DFT results

La5RuTe2 in Pbam, (110) surface, ending in Te over 2 La and, on the other side, ending in La over La and Te
functional: r²SCAN+rVV10
mean surface energy γ: 0.85 J m⁻²
mean direction-averaged surface stress (tensile positive): 0.7 N/m

YAB (Al₃B₄O₁₂Y), (11-23) surface, O termination above 2 O and, on the other side, 3 O termination above B
functional: DFT (r2SCAN)
mean surface energy γ: 1.29 J m⁻²
energy of occupied surface states above the valence band maximum: 1.22 eV
unoccupied surface-state depth (E_c − E_ss): 0.76 eV
mean direction-averaged surface stress (tensile positive): 1.7 N/m

MoSe₄W in P-6m2, hexagonal, (0001) surface, Se termination above Mo and, on the other side, Se termination above W
functional: r²SCAN+rVV10
mean surface energy γ: 0.20 J m⁻²
cleavage energy E_cl: 24.7 meV Å⁻²
mean direction-averaged surface stress (tensile positive): 0.0 N/m

Ag2GaBS4 in I-4, (102) surface, ending in 2 S over Ag2GaBS and, on the other side, ending in S over Ag2GaBS
functional: DFT (r2SCAN)
mean surface energy γ: 0.42 J m⁻²
energy of occupied surface states above the valence band maximum: 0.37 eV
unoccupied surface-state depth (E_c − E_ss): 0.22 eV
mean direction-averaged surface stress (tensile positive): 0.3 N/m

D022 Al₃Nb, (001) surface, NbAl termination above 2 Al and, on the other side, 2 Al termination above NbAl
functional: DFT (r2SCAN)
mean surface energy γ: 2.26 J m⁻²
mean direction-averaged surface stress (tensile positive): 1.7 N/m

HfZr3O8 in P1, (11-1) surface, ending in half a plane of O over 2 O and, on the other side, ending in half a plane of O over O and O
functional: DFT (r2SCAN)
mean surface energy γ: 1.34 J m⁻²
mean direction-averaged surface stress (tensile positive): 4.2 N/m

AgAu₃Sc in Cm, monoclinic, (20-1) surface, Au termination above Au and Sc and, on the other side, Au termination above Ag
functional: DFT (r2SCAN)
mean surface energy γ: 1.30 J m⁻²
mean direction-averaged surface stress (tensile positive): 1.2 N/m

BaO₆PtTa in P312, trigonal, (10-11) surface, 2 O termination above Pt and, on the other side, 2 O termination above Ta
functional: DFT (r2SCAN)
mean surface energy γ: 0.76 J m⁻²
mean direction-averaged surface stress (tensile positive): 0.1 N/m

HfPd in Pm-3m, (100) surface, ending in Hf over Pd and, on the other side, ending in Pd over Hf
functional: DFT (r2SCAN)
mean surface energy γ: 2.00 J m⁻²
mean direction-averaged surface stress (tensile positive): 0.9 N/m

WRu3 in Pmm2, (011) surface, ending in Ru over Ru and W and, on the other side, ending in Ru over W
functional: DFT (r2SCAN)
mean surface energy γ: 3.26 J m⁻²
mean direction-averaged surface stress (tensile positive): 4.1 N/m

Al₈Fe₄Gd in I4/mmm, tetragonal, (100) surface, Al termination above Al and 4 Fe and, on the other side, GdAl₄ termination above Al
functional: DFT (r2SCAN)
mean surface energy γ: 1.63 J m⁻²
mean direction-averaged surface stress (tensile positive): 1.3 N/m

Ni₂S₆Ta₉ in P-62m, hexagonal, (21-30) surface, S termination above Ta, S, S (out of Ta₂S), Ta, half a layer of Ta, Ta (out of TaS), S, Ni and Ta and, on the other side, S termination above S (out of TaS), half a layer of Ta, 2 Ta (out of Ta₂S), NiTa, Ta, S, S, Ni and TaS
functional: DFT (r2SCAN)
mean surface energy γ: 1.50 J m⁻²
mean direction-averaged surface stress (tensile positive): -0.1 N/m

hexagonal BaSe₃V in P6₃/mmc, hexagonal, (10-11) surface, half a layer of Se termination above V and, on the other side, half a layer of Se termination above BaSe
functional: DFT (r2SCAN)
mean surface energy γ: 0.24 J m⁻²
mean direction-averaged surface stress (tensile positive): 0.4 N/m

GePdY in Imm2, orthorhombic, (010) surface, Pd termination above Ge and, on the other side, 2 Y termination above PdGe
functional: DFT (r2SCAN)
mean surface energy γ: 1.53 J m⁻²
mean direction-averaged surface stress (tensile positive): 1.0 N/m

O₇Sc₃W in C222₁, orthorhombic, (001) surface, half a layer of Sc₂O₃ termination above 2 O
functional: r²SCAN+U
mean surface energy γ: 1.00 J m⁻²
energy of occupied surface states above the valence band maximum: 0.25 eV
mean direction-averaged surface stress (tensile positive): 1.0 N/m

AgBiS₄Zr in Imma, orthorhombic, (110) surface, half a layer of Ag termination above S
functional: DFT (r2SCAN)
mean surface energy γ: 0.35 J m⁻²
mean direction-averaged surface stress (tensile positive): 0.0 N/m

CuTi2O5 in C2/c, (100) surface, ending in CuO over O and, on the other side, ending in O over Ti
functional: DFT (r2SCAN)
mean surface energy γ: 0.76 J m⁻²
mean direction-averaged surface stress (tensile positive): 0.6 N/m

Fe2NiGa in F-43m, (100) surface, ending in FeNi over FeGa and, on the other side, ending in FeGa over FeNi
functional: DFT (r2SCAN)
mean surface energy γ: 2.24 J m⁻²
mean direction-averaged surface stress (tensile positive): 3.2 N/m

PPtTm in P-6m2, hexagonal, (10-11) surface, Pt termination above Tm and, on the other side, P termination above Tm
functional: DFT (r2SCAN)
mean surface energy γ: 1.25 J m⁻²
mean direction-averaged surface stress (tensile positive): 0.6 N/m

Ca₃GaO in Pm-3m, cubic, (210) surface, half a layer of Ca₂O termination above CaGa
functional: DFT (r2SCAN)
mean surface energy γ: 0.96 J m⁻²
mean direction-averaged surface stress (tensile positive): 0.4 N/m

SrMg4Ag2 in P42/mnm, (100) surface, ending in Mg over Mg and Ag and, on the other side, ending in Sr over Mg
functional: DFT (r2SCAN)
mean surface energy γ: 0.81 J m⁻²
mean direction-averaged surface stress (tensile positive): 0.3 N/m

TiW₅ in Cmmm, orthorhombic, (001) surface, TiW₂ termination above 3 W and, on the other side, 3 W termination above TiW₂
functional: DFT (r2SCAN)
mean surface energy γ: 3.30 J m⁻²
mean direction-averaged surface stress (tensile positive): 4.2 N/m

Mg₃Rh₂Sc₃ in P-62m, hexagonal, (0001) surface, 3 Sc termination above Mg₃Rh₂ and, on the other side, Mg₃Rh₂ termination above 3 Sc
functional: DFT (r2SCAN)
mean surface energy γ: 1.26 J m⁻²
mean direction-averaged surface stress (tensile positive): 1.7 N/m

brownmillerite-type Ca₂GaMnO₅ in Ima2, orthorhombic, (100) surface, O termination above Ca and, on the other side, GaO termination above O
functional: DFT (r2SCAN)
mean surface energy γ: 1.57 J m⁻²
mean direction-averaged surface stress (tensile positive): 0.5 N/m

PTa in I4₁md, tetragonal, (101) surface, half a layer of P termination above Ta and, on the other side, half a layer of P termination above P and Ta
functional: DFT (r2SCAN)
mean surface energy γ: 2.61 J m⁻²
mean direction-averaged surface stress (tensile positive): 2.1 N/m

BaZrO3 in Imma, (010) surface, ending in ZrO2 over BaO and, on the other side, ending in BaO over ZrO2
functional: DFT (r2SCAN)
mean surface energy γ: 1.17 J m⁻²
energy of occupied surface states above the valence band maximum: 0.76 eV
mean direction-averaged surface stress (tensile positive): 1.6 N/m

N₈SiTi₇ in Fm-3m, cubic, (311) surface, half a layer of Ti termination above N
functional: DFT (r2SCAN)
mean surface energy γ: 2.32 J m⁻²
mean direction-averaged surface stress (tensile positive): 0.9 N/m

BaCaSb4 in Pm, (10-2) surface, ending in half a plane of Sb over Sb and CaSb and, on the other side, ending in half a plane of Sb over Sb and Ba
functional: r²SCAN+rVV10
mean surface energy γ: 0.57 J m⁻²
mean direction-averaged surface stress (tensile positive): 0.7 N/m

atokite (Pd₃Sn), (100) surface, PdSn termination above 2 Pd and, on the other side, 2 Pd termination above PdSn
functional: DFT (r2SCAN)
mean surface energy γ: 1.63 J m⁻²
mean direction-averaged surface stress (tensile positive): 1.3 N/m

AgCu₄Zr in F-43m, cubic, (111) surface, 3 Cu termination above Ag and, on the other side, Zr termination above Cu
functional: DFT (r2SCAN)
mean surface energy γ: 1.83 J m⁻²
mean direction-averaged surface stress (tensile positive): 1.1 N/m

BaN₁₀Si₇ in Pc, monoclinic, (011) surface, N termination above N and Si₂N and, on the other side, N termination above Si
functional: DFT (r2SCAN)
mean surface energy γ: 2.29 J m⁻²
mean direction-averaged surface stress (tensile positive): -0.2 N/m

TiV3N4 in Pm-3m, (110) surface, ending in V2N2 over TiVN2 and, on the other side, ending in TiVN2 over V2N2
functional: DFT (r2SCAN)
mean surface energy γ: 2.78 J m⁻²
mean direction-averaged surface stress (tensile positive): 2.7 N/m